DFT results

weberite-type Sm3TaO7 in Cmcm by PBE0 => volume 13.8 Å³ per atom
Sr23LaBiTe7O48 in P-1 by r²SCANh => volume 14.9 Å³ per atom
Zn5O2(PO4)2 in I-42d by r²SCAN+rVV10 => volume 12.5 Å³ per atom
Lu4Sc11O21 in P-1 by DFT (PBEsol) => volume 11.2 Å³ per atom